Calculated properties

## Sr2Pd3AuGe4 (strontium palladium gold germanide) [C222, #21]
GGA-PBEsol results
DOS within ~0.4 eV of EF: 0.495 states/eV per atom
ΔE_mix vs. I4/mmm SrPd2Ge2 and I4/mmm SrAu2Ge2: -0.266 meV/atom

## TiIrO4 (titanium iridium oxide) [Cmmm, #65], Cl incorporated on the O sublattice (Cl_{O}) (next to 1 Ir and 2 Ti), substitution level 1/16
GGA-PBE results
DOS within ~0.4 eV of EF: 0.356 states/eV per atom